Calculated properties

| formula | method | interface energy [J/m²] |
|---|---|---|
| In/c-BN(001) stack | r²SCAN | 4.66 |